Calculations on Hf4NbMoC4N2 (C2) with AM05 (remark: doubtful: it includes the strain energy of another functional's geometry) yield an excess enthalpy over a mechanical mixture of Amm2 Hf<sub>4</sub>NbMoN<sub>6</sub> and Amm2 Hf<sub>4</sub>NbMoC<sub>6</sub> of 0.841 meV atom⁻¹.